Simulation summary

Formula, Space group, System, Theory, Remark, Anisotropic component (A∥ − A_iso)/2 of the ⁹¹Zr hyperfine tensor [MHz]
monoclinic ZrO2, P21/c, "vacancy of O next to a vacancy of Zr, charge -1, spin 1/2, on the O site with 3 Zr at a mean 2.09 Å, about C1 symmetry, nucleus: Zr with 7 O at 2.04 to 2.28 Å, 4.55 Å from the atom with the most spin", r2SCAN on HSE06 geometries, this charge is never the stable one; the isotropic part lacks core polarization; in a test radical the isotropic part was over 25% off the all-electron value, -0.40